Relaxed structures from a DFT study of S on As's site in InAl3As4 (P-43m)

They can include metastable forms and reference structures, such as a clean host or a free molecule. Learned potentials proposed many of the starting structures, and made any amorphous part.

A periodic cell (Al18As23In6S, charge +1), relaxed in r2SCAN:
48
Lattice="-5.7807 -5.7807 5.7807 -5.7807 5.7807 5.7807 -5.7807 0 -11.5614" pbc="T T T"
As -7.282 -1.497 -10.029
Al -8.681 -0.005 -8.647
As -10.068 -1.529 -7.26
As -7.264 1.494 -7.293
Al -8.673 -2.9 -5.765
In -5.787 -0.018 -5.766
Al -8.657 2.889 -5.78
S -10.057 -4.274 -4.282
As -13.039 -1.526 -4.288
As -7.301 -1.53 -4.259
As -10.055 1.506 -4.278
Al -11.545 -2.901 -2.897
Al -8.667 0.01 -2.894
Al -2.892 0.003 -2.884
Al -11.556 2.89 -2.881
As -7.297 -4.257 -1.528
As -15.806 -1.496 -1.505
As -10.028 -1.535 -1.532
As -4.274 -1.502 -1.505
As -13.077 1.498 -1.493
As -7.285 1.511 -1.509
As -10.058 4.306 -1.529
Al -8.672 -2.904 0.013
In -11.541 -0.018 -0.029
In -5.784 0.002 -0.001
Al -8.66 2.91 -0.015
As -10.073 -4.274 1.516
As -13.075 -1.479 1.489
As -7.282 -1.511 1.504
As -10.046 1.503 1.475
As -4.282 1.5 1.524
As -7.287 4.292 1.503
Al -11.572 -2.873 2.898
Al -5.769 -2.896 2.875
Al -14.449 0.024 2.878
Al -8.667 0.003 2.879
Al -11.538 2.882 2.88
Al -5.787 2.904 2.89
As -7.283 -4.25 4.282
As -10.051 -1.5 4.272
As -7.289 1.515 4.267
In -5.824 5.737 5.733
Al -8.689 -2.891 5.794
In -11.569 0.002 5.76
In -5.787 0.017 5.771
Al -8.665 2.899 5.774
As -10.047 1.5 7.271
Al -8.652 -0.002 8.652

A periodic cell (Al18As23In6S, charge -1), relaxed in r2SCAN:
48
Lattice="-5.7807 -5.7807 5.7807 -5.7807 5.7807 5.7807 -5.7807 0 -11.5614" pbc="T T T"
As -7.183 1.502 -7.371
Al -8.622 2.859 -5.87
Al -8.697 -2.662 -5.805
In -5.693 0.035 -5.784
In -11.009 5.424 -5.233
S -10.067 -3.67 -4.289
As -7.262 -1.394 -4.289
As -10.081 1.549 -4.296
Al -5.863 -2.902 -2.903
Al -11.577 -2.667 -2.905
Al -8.684 0.067 -2.892
Al -11.669 2.861 -2.853
Al -2.792 0.027 -2.793
As -7.473 -4.369 -1.695
As -4.31 -1.519 -1.543
As -10.056 -1.411 -1.464
As -7.273 1.516 -1.476
As -10.101 4.214 -1.502
As -13.198 1.506 -1.437
Al -8.665 -2.916 -0.056
In -11.62 0.026 0.032
In -5.773 -0.034 0.009
Al -8.698 2.888 0.013
As -9.975 -4.278 1.541
As -13.053 -1.572 1.481
As -7.299 -1.542 1.498
As -10.094 1.513 1.518
As -4.277 1.522 1.464
As -7.311 4.285 1.49
Al -14.81 -0.154 2.529
Al -2.875 0.031 2.827
Al -5.806 2.886 2.843
Al -5.835 -2.952 2.941
Al -11.532 -2.908 2.888
Al -8.699 -0.021 2.866
As -4.31 -1.421 4.197
As -7.322 1.513 4.234
As -4.272 4.214 4.199
As -10.039 -1.527 4.278
As -7.073 -4.438 4.495
Al -8.599 -2.936 5.743
In -11.669 -0.002 5.664
Al -8.735 2.873 5.747
In -5.794 0.042 5.754
As -10.163 1.491 7.22
As -7.344 -1.406 7.258
As -7.368 4.218 7.271
Al -8.774 0.031 8.645

A periodic cell (Al36As47In12S, charge +1), relaxed in r2SCAN:
96
Lattice="5.7807 11.5614 5.7807 5.7807 5.7807 -11.5614 -5.7807 11.5614 -5.7807" pbc="T T T"
As 1.491 15.858 -13.079
Al 2.89 14.458 -11.565
In -0.004 17.341 -11.537
Al 2.889 20.223 -11.549
As 4.304 10.037 -10.078
As 1.507 13.06 -10.054
As -1.51 15.824 -10.052
As 4.279 15.835 -10.062
As 4.281 21.611 -10.063
As 1.51 18.841 -10.046
Al 5.79 8.668 -8.673
Al 2.906 11.544 -8.674
Al -0.002 14.447 -8.657
Al 5.785 14.45 -8.673
Al 2.891 17.327 -8.668
Al 0.002 20.227 -8.67
Al 5.778 20.224 -8.671
Al 2.891 23.105 -8.674
Al 5.791 25.997 -8.67
As 4.295 7.271 -7.31
As 1.514 10.043 -7.294
As 7.299 10.032 -7.304
As -1.526 13.052 -7.269
As 4.273 13.067 -7.299
As 1.5 15.832 -7.276
As 7.283 15.839 -7.282
As 4.264 18.847 -7.293
As 1.503 21.611 -7.284
As 7.282 21.611 -7.284
As 4.269 24.629 -7.3
Al 2.908 8.666 -5.786
In 0.028 11.561 -5.789
In 5.781 11.558 -5.799
Al -2.889 14.447 -5.773
Al 2.895 14.446 -5.781
Al 8.668 14.445 -5.788
In -0.013 17.339 -5.785
In 5.774 17.347 -5.784
Al 2.884 20.223 -5.78
Al 8.657 20.229 -5.775
In 5.775 23.125 -5.785
Al 2.892 26.008 -5.786
As 1.511 7.279 -4.278
As -1.513 10.077 -4.294
As 4.29 10.052 -4.286
S -4.267 13.066 -4.27
As 1.519 13.06 -4.274
As 7.295 13.055 -4.281
As -1.519 15.814 -4.267
As 4.281 15.831 -4.282
As 10.067 15.837 -4.264
As 1.503 18.835 -4.269
As 7.286 18.845 -4.271
As 4.275 21.612 -4.279
Al 2.891 5.763 -2.878
Al 0 8.677 -2.894
Al 2.897 11.546 -2.894
Al -2.885 11.559 -2.89
Al 0.016 14.442 -2.895
Al 5.784 14.442 -2.899
Al 2.892 17.324 -2.892
Al 8.661 17.335 -2.891
Al -0.005 20.226 -2.896
Al 5.777 20.228 -2.891
Al 2.893 23.117 -2.903
As 1.488 4.255 -1.479
As -1.521 7.296 -1.525
As 4.266 7.286 -1.511
As 1.505 10.053 -1.506
As -1.525 13.079 -1.529
As 4.271 13.066 -1.52
As 1.503 15.83 -1.504
As 7.286 15.831 -1.509
As -1.508 18.848 -1.511
As 4.265 18.849 -1.514
As 1.521 21.617 -1.498
In -0.006 5.811 -0.01
Al 2.892 8.669 0.001
In -0.006 11.556 -0.011
In 5.781 11.566 -0.011
Al 2.894 14.442 -0.005
In 0 17.341 -0.003
In 5.78 17.344 -0.009
Al 2.894 20.216 0.008
As 1.51 7.288 1.507
As 4.283 10.059 1.498
As 1.504 13.066 1.501
As 7.293 13.064 1.503
As 4.281 15.831 1.497
As 1.512 18.84 1.51
Al 2.89 5.78 2.886
Al 2.884 11.544 2.881
Al 5.79 14.449 2.874
Al 2.892 17.323 2.889
As 4.269 13.088 4.266
In 5.726 11.516 5.723

A periodic cell (Al36As47In12S, charge -1), relaxed in r2SCAN:
96
Lattice="5.7807 11.5614 5.7807 5.7807 5.7807 -11.5614 -5.7807 11.5614 -5.7807" pbc="T T T"
As 1.466 15.798 -13.039
In 0.043 11.514 -11.558
In 0.004 17.355 -11.572
Al 2.9 20.19 -11.622
Al 2.881 14.464 -11.546
As 4.226 10.125 -10.088
As -1.509 15.847 -10.071
As 4.286 15.859 -10.07
As 1.511 18.858 -10.06
As 4.281 21.579 -10.089
As 1.476 13.085 -10.042
Al 2.903 5.782 -8.673
Al 5.78 8.882 -8.682
Al -2.891 11.56 -8.666
Al 2.855 11.586 -8.674
Al -0.038 14.458 -8.652
Al 5.791 14.486 -8.676
Al 2.896 17.344 -8.678
Al 5.809 20.221 -8.685
Al 2.894 23.074 -8.679
Al 5.729 25.981 -8.635
As 4.334 7.33 -7.356
As 1.492 10.068 -7.29
As 4.261 13.094 -7.308
As 1.499 15.843 -7.297
As 7.3 15.853 -7.285
As 4.283 18.856 -7.291
As 1.501 21.602 -7.276
As 7.334 21.572 -7.282
As 4.268 24.556 -7.265
As 7.293 10.135 -7.233
As -1.574 13.111 -7.235
Al 2.913 8.678 -5.823
In -0.011 11.578 -5.781
In 5.76 11.621 -5.752
Al 2.883 14.458 -5.784
Al 8.666 14.458 -5.778
Al -2.899 14.662 -5.785
In 0.034 17.398 -5.806
In 5.796 17.351 -5.773
Al 8.768 20.148 -5.816
Al 2.907 20.232 -5.768
Al 2.895 25.989 -5.78
In 0.007 5.736 -5.744
In -5.189 11.203 -5.194
As 1.524 7.305 -4.309
As -1.471 10.018 -4.319
As 4.271 10.064 -4.289
As 1.504 13.075 -4.272
As 7.304 13.068 -4.252
S -4.263 13.662 -4.265
As 4.29 15.822 -4.284
As -1.45 15.918 -4.273
As 1.532 18.847 -4.262
As 7.309 18.857 -4.275
As 4.293 21.617 -4.263
As 10.003 15.799 -4.243
Al -3.223 11.397 -3.229
Al 2.889 5.806 -2.928
Al 0.019 8.681 -2.903
Al 5.78 8.678 -2.9
Al 2.888 11.562 -2.89
Al -0.06 14.41 -2.886
Al 5.797 14.452 -2.876
Al 2.887 17.293 -2.892
Al 0.006 20.24 -2.902
Al 5.788 20.209 -2.889
As -1.678 12.973 -1.682
As 1.477 4.34 -1.561
As 1.543 21.577 -1.563
As -1.526 7.311 -1.528
As 4.258 7.312 -1.522
As 1.492 10.08 -1.501
As 4.273 13.076 -1.503
As 1.474 15.799 -1.506
As 7.305 15.838 -1.492
As 4.3 18.777 -1.519
As -1.493 18.868 -1.499
In -0.074 11.625 -0.076
Al 2.932 20.2 -0.054
In -0.006 5.823 -0.012
Al 2.884 8.703 0.005
In 5.791 11.57 0.009
Al 2.877 14.441 0.021
In 0.01 17.346 0.008
As 1.512 7.306 1.51
As 4.278 10.069 1.509
As 1.521 13.025 1.517
As 7.291 13.078 1.523
As 4.282 15.792 1.544
As 1.509 18.868 1.505
Al 2.904 5.812 2.903
Al 2.883 17.332 2.878
Al 2.995 11.602 2.989
Al 5.744 14.367 2.98
As 4.507 12.879 4.503

A periodic cell (Al18As23In6S, charge -1), relaxed in r2SCAN:
48
Lattice="-5.7807 -5.7807 5.7807 -5.7807 5.7807 5.7807 -5.7807 0 -11.5614" pbc="T T T"
As -7.285 -1.509 -9.921
Al -8.667 0.01 -8.641
As -10.036 -1.521 -7.267
As -7.238 1.501 -7.279
In -5.767 -0.019 -5.772
Al -8.63 2.892 -5.769
Al -8.707 -2.927 -5.728
S -10.053 -4.257 -4.269
As -13.042 -1.512 -4.258
As -7.303 -1.523 -4.275
As -10.062 1.498 -4.29
Al -11.51 -2.924 -2.924
Al -14.43 0.008 -2.889
Al -8.668 0.016 -2.904
Al -11.549 2.889 -2.86
Al -2.818 0.015 -2.818
As -7.317 -4.257 -1.527
As -15.706 -1.498 -1.488
As -10.038 -1.521 -1.533
As -4.278 -1.507 -1.513
As -13.07 1.505 -1.465
As -7.281 1.513 -1.52
As -10.034 4.304 -1.533
Al -8.685 -2.897 0.009
In -11.552 -0.024 -0.017
In -5.77 0.001 -0.022
Al -8.65 2.909 -0.018
As -10.057 -4.288 1.522
As -13.077 -1.468 1.518
As -7.276 -1.497 1.476
As -10.047 1.501 1.483
As -4.292 1.503 1.52
As -7.283 4.287 1.493
Al -14.496 0.079 2.843
Al -11.56 -2.874 2.888
Al -5.754 -2.862 2.868
Al -8.651 -0.015 2.893
Al -11.558 2.888 2.884
Al -5.767 2.949 2.943
As -7.274 -4.123 4.284
As -10.07 -1.488 4.282
As -7.278 1.489 4.277
In -6.541 5.03 5.029
Al -8.687 -2.858 5.807
In -11.59 0.004 5.762
In -5.796 -0.035 5.756
Al -8.62 2.939 5.792
As -10.051 1.497 7.258

A periodic cell (Al18As23In6S, charge +1), relaxed in HSE06:
48
Lattice="-5.7807 -5.7807 5.7807 -5.7807 5.7807 5.7807 -5.7807 0 -11.5614" pbc="T T T"
As -7.278 -1.491 -10.033
Al -8.681 -0.002 -8.647
As -10.07 -1.527 -7.258
As -7.26 1.49 -7.286
Al -8.673 -2.899 -5.763
In -5.785 -0.022 -5.768
Al -8.657 2.889 -5.779
S -10.063 -4.278 -4.287
As -13.036 -1.52 -4.291
As -7.297 -1.524 -4.263
As -10.06 1.502 -4.283
Al -11.546 -2.902 -2.897
Al -8.667 0.013 -2.894
Al -2.893 0.006 -2.884
Al -11.557 2.89 -2.881
As -7.293 -4.261 -1.522
As -15.808 -1.494 -1.503
As -10.03 -1.533 -1.53
As -4.276 -1.499 -1.503
As -13.073 1.494 -1.487
As -7.282 1.507 -1.502
As -10.06 4.308 -1.527
Al -8.672 -2.903 0.015
In -11.539 -0.021 -0.032
In -5.782 -0.001 -0.003
Al -8.66 2.911 -0.013
As -10.078 -4.278 1.511
As -13.072 -1.473 1.486
As -7.279 -1.505 1.5
As -10.052 1.499 1.47
As -4.287 1.496 1.519
As -7.283 4.298 1.5
Al -11.573 -2.873 2.898
Al -5.77 -2.896 2.875
Al -14.449 0.027 2.879
Al -8.667 0.005 2.88
Al -11.539 2.882 2.88
Al -5.789 2.904 2.89
As -7.279 -4.253 4.288
As -10.053 -1.498 4.274
As -7.285 1.511 4.274
In -5.823 5.734 5.731
Al -8.689 -2.89 5.795
In -11.567 -0.001 5.758
In -5.786 0.014 5.769
Al -8.665 2.9 5.775
As -10.053 1.496 7.266
Al -8.652 0 8.653

A periodic cell (Al18As23In6S, charge -1), relaxed in HSE06:
48
Lattice="-5.7807 -5.7807 5.7807 -5.7807 5.7807 5.7807 -5.7807 0 -11.5614" pbc="T T T"
As -7.183 1.505 -7.373
Al -8.62 2.866 -5.871
Al -8.704 -2.659 -5.804
In -5.696 0.038 -5.788
In -10.995 5.405 -5.217
S -10.078 -3.676 -4.301
As -7.259 -1.397 -4.287
As -10.081 1.56 -4.298
Al -5.865 -2.905 -2.892
Al -11.579 -2.665 -2.914
Al -8.687 0.067 -2.898
Al -11.67 2.868 -2.852
Al -2.784 0.039 -2.786
As -7.48 -4.379 -1.701
As -4.308 -1.51 -1.545
As -10.057 -1.413 -1.465
As -7.275 1.516 -1.482
As -10.095 4.206 -1.493
As -13.196 1.511 -1.436
Al -8.661 -2.919 -0.06
In -11.619 0.029 0.032
In -5.776 -0.027 0.006
Al -8.692 2.882 0.023
As -9.97 -4.282 1.538
As -13.044 -1.577 1.484
As -7.298 -1.542 1.495
As -10.096 1.512 1.526
As -4.274 1.53 1.458
As -7.309 4.296 1.491
Al -14.808 -0.176 2.531
Al -2.878 0.037 2.828
Al -5.809 2.886 2.842
Al -5.854 -2.959 2.949
Al -11.525 -2.912 2.888
Al -8.699 -0.024 2.867
As -4.317 -1.424 4.19
As -7.32 1.508 4.236
As -4.275 4.222 4.197
As -10.046 -1.522 4.283
As -7.058 -4.456 4.511
Al -8.594 -2.942 5.725
In -11.672 0.011 5.663
Al -8.737 2.872 5.745
In -5.792 0.04 5.757
As -10.169 1.5 7.226
As -7.354 -1.41 7.251
As -7.37 4.224 7.269
Al -8.771 0.039 8.643

A periodic cell (Al18As23In6S, net moment 1 μB), relaxed in HSE06:
48
Lattice="-5.7807 -5.7807 5.7807 -5.7807 5.7807 5.7807 -5.7807 0 -11.5614" pbc="T T T"
As -7.296 -1.507 -10.03
Al -8.68 -0.015 -8.652
As -10.059 -1.533 -7.263
As -7.266 1.501 -7.298
Al -8.663 -2.886 -5.753
In -5.782 0 -5.776
Al -8.653 2.896 -5.779
S -10.056 -4.254 -4.277
As -13.043 -1.522 -4.283
As -7.286 -1.512 -4.266
As -10.06 1.502 -4.287
Al -11.535 -2.885 -2.89
Al -8.671 0.019 -2.899
Al -2.877 0.013 -2.876
Al -11.555 2.896 -2.879
Al -5.791 2.892 -2.889
As -7.3 -4.277 -1.526
As -15.81 -1.507 -1.515
As -10.034 -1.52 -1.519
As -4.278 -1.494 -1.514
As -13.083 1.505 -1.496
As -7.285 1.506 -1.502
As -10.052 4.309 -1.527
Al -8.666 -2.909 0.006
In -11.553 -0.004 -0.029
In -5.771 0.009 0
Al -8.668 2.896 -0.012
As -10.062 -4.274 1.51
As -13.073 -1.476 1.495
As -7.283 -1.496 1.497
As -10.058 1.5 1.483
As -4.276 1.503 1.52
As -7.289 4.296 1.497
Al -5.775 -2.883 2.872
Al -14.468 0.039 2.858
Al -8.659 0.015 2.89
Al -11.551 2.87 2.883
Al -5.792 2.911 2.882
As -7.268 -4.254 4.294
As -10.053 -1.497 4.266
As -7.278 1.517 4.278
In -5.834 5.687 5.725
Al -8.687 -2.879 5.788
In -11.562 0.001 5.766
In -5.785 -0.008 5.767
Al -8.674 2.909 5.767
As -10.05 1.502 7.272
Al -8.661 -0.012 8.652

A periodic cell (Al18As23In6S, charge +1), relaxed in DD-RSH-CAM:
48
Lattice="-5.7807 -5.7807 5.7807 -5.7807 5.7807 5.7807 -5.7807 0 -11.5614" pbc="T T T"
As -7.282 -1.497 -10.029
Al -8.681 -0.005 -8.647
As -10.068 -1.529 -7.26
As -7.264 1.494 -7.293
Al -8.673 -2.9 -5.765
In -5.787 -0.018 -5.766
Al -8.657 2.889 -5.78
S -10.057 -4.274 -4.282
As -13.039 -1.526 -4.288
As -7.301 -1.53 -4.259
As -10.055 1.506 -4.278
Al -11.545 -2.901 -2.897
Al -8.667 0.01 -2.894
Al -2.892 0.003 -2.884
Al -11.556 2.89 -2.881
As -7.297 -4.257 -1.528
As -15.806 -1.496 -1.505
As -10.028 -1.535 -1.532
As -4.274 -1.502 -1.505
As -13.077 1.498 -1.493
As -7.285 1.511 -1.509
As -10.058 4.306 -1.529
Al -8.672 -2.904 0.013
In -11.541 -0.018 -0.029
In -5.784 0.002 -0.001
Al -8.66 2.91 -0.015
As -10.073 -4.274 1.516
As -13.075 -1.479 1.489
As -7.282 -1.511 1.504
As -10.046 1.503 1.475
As -4.282 1.5 1.524
As -7.287 4.292 1.503
Al -11.572 -2.873 2.898
Al -5.769 -2.896 2.875
Al -14.449 0.024 2.878
Al -8.667 0.003 2.879
Al -11.538 2.882 2.88
Al -5.787 2.904 2.89
As -7.283 -4.25 4.282
As -10.051 -1.5 4.272
As -7.289 1.515 4.267
In -5.824 5.737 5.733
Al -8.689 -2.891 5.794
In -11.569 0.002 5.76
In -5.787 0.017 5.771
Al -8.665 2.899 5.774
As -10.047 1.5 7.271
Al -8.652 -0.002 8.652

A periodic cell (Al18As23In6S, charge -1), relaxed in DD-RSH-CAM:
48
Lattice="-5.7807 -5.7807 5.7807 -5.7807 5.7807 5.7807 -5.7807 0 -11.5614" pbc="T T T"
As -7.181 1.508 -7.375
Al -8.619 2.869 -5.871
Al -8.71 -2.66 -5.802
In -5.694 0.036 -5.787
In -11.004 5.424 -5.226
S -10.084 -3.681 -4.307
As -7.262 -1.4 -4.285
As -10.08 1.563 -4.297
Al -5.866 -2.906 -2.892
Al -11.576 -2.666 -2.919
Al -8.687 0.068 -2.898
Al -11.67 2.87 -2.852
Al -2.781 0.038 -2.783
As -7.484 -4.379 -1.705
As -4.307 -1.512 -1.548
As -10.054 -1.416 -1.468
As -7.275 1.517 -1.482
As -10.09 4.204 -1.495
As -13.2 1.514 -1.436
Al -8.66 -2.921 -0.061
In -11.621 0.027 0.031
In -5.775 -0.028 0.008
Al -8.692 2.881 0.024
As -9.965 -4.283 1.541
As -13.045 -1.579 1.49
As -1.589 -1.554 1.486
As -7.3 -1.545 1.497
As -10.096 1.512 1.528
As -4.272 1.532 1.461
As -7.309 4.295 1.493
Al -14.806 -0.173 2.533
Al -2.877 0.038 2.829
Al -5.81 2.887 2.843
Al -5.854 -2.961 2.95
Al -11.523 -2.915 2.888
Al -8.699 -0.025 2.867
As -4.316 -1.426 4.186
As -7.321 1.509 4.235
As -4.275 4.224 4.198
As -10.042 -1.526 4.282
As -7.054 -4.459 4.516
Al -8.592 -2.943 5.726
In -11.672 0.01 5.66
Al -8.737 2.873 5.743
In -5.791 0.038 5.758
As -10.168 1.501 7.226
As -7.356 -1.411 7.253
Al -8.771 0.041 8.644

A periodic cell (Al18As23In6S, net moment 1 μB), relaxed in DD-RSH-CAM with forces of up to 0.18 eV/Å left:
48
Lattice="-5.7807 -5.7807 5.7807 -5.7807 5.7807 5.7807 -5.7807 0 -11.5614" pbc="T T T"
Al -8.684 -0.01 -8.656
As -10.055 -1.531 -7.265
As -7.252 1.502 -7.312
In -5.774 0.016 -5.764
Al -8.653 2.888 -5.792
Al -8.672 -2.878 -5.736
S -10.045 -4.226 -4.265
As -13.042 -1.524 -4.278
As -7.287 -1.503 -4.261
As -10.061 1.509 -4.286
Al -11.515 -2.878 -2.896
Al -8.669 0.031 -2.895
Al -2.867 0.006 -2.869
Al -11.571 2.89 -2.88
As -7.301 -4.27 -1.527
As -10.025 -1.511 -1.518
As -4.279 -1.502 -1.519
As -13.1 1.506 -1.483
As -7.283 1.516 -1.499
As -10.072 4.321 -1.543
Al -8.662 -2.899 0.01
In -11.55 0.004 -0.025
In -5.776 -0.004 -0.001
Al -8.685 2.905 -0.029
As -10.048 -4.258 1.525
As -13.091 -1.466 1.484
As -7.278 -1.51 1.515
As -1.532 -1.514 1.531
As -10.055 1.511 1.487
As -4.285 1.5 1.518
As -7.304 4.283 1.487
Al -11.583 -2.875 2.883
Al -5.767 -2.904 2.887
Al -8.665 0.007 2.886
Al -14.478 0.055 2.851
Al -11.554 2.877 2.882
Al -5.8 2.912 2.876
As -7.248 -4.285 4.314
As -10.044 -1.516 4.262
As -7.284 1.512 4.267
Al -8.674 -2.896 5.792
In -11.564 -0.016 5.76
In -5.788 -0.005 5.766
Al -8.673 2.906 5.761
In -5.797 5.664 5.755
As -10.05 1.496 7.261
Al -8.661 -0.009 8.647
As -10.027 -1.517 10.026
